First-principles data

At the transition-state theory on optB88-vdW//r2SCAN+rVV10 level, the reaction OH* + toluidine → C7H8N* + H2O (toluidine = p-toluidine) on a-HfO2 (6.7 OH/nm²) (lateral cell area 1.19 nm², under 10 Pa of gas) (remark: not checked against measurements; one patch of a glass that a learned potential made) shows a log10 of the first-order rate constant for desorption of the gaseous product in s⁻¹ at 250 °C of 8.6. According to transition-state theory on r2SCAN+rVV10, the reaction Hf(NMe2)4 → Hf(NMe2)3* + NMe2* (Hf(NMe2)4 = tetrakis(dimethylamido)hafnium) at a full inhibitor layer of butylsilane (bound by SiH3(nBu) → SiC4H10* + H2; 6.3 per nm²) on bare Ru(0001) (1.57 nm² cell, gas at 10 Pa) (remark: not checked against measurements; a surface atom is drawn up, over an unknown barrier; from a constrained structure, not a true saddle; its electronic state is in doubt; the inhibitors move aside, over an unknown barrier; the reference layer relaxed to a lower form; with estimated vibrations) has an Arrhenius activation energy of the reaction from the adsorbed state at 250 °C of 6.85 eV, a log10 of the pre-exponential factor for the reaction from the adsorbed state in s⁻¹ at 250 °C of 8.6, a log10 of the forward rate constant from the adsorbed state (s⁻¹) at 250 °C of -57.4 and a log10 of the reactive uptake coefficient at 250 °C of -71.2.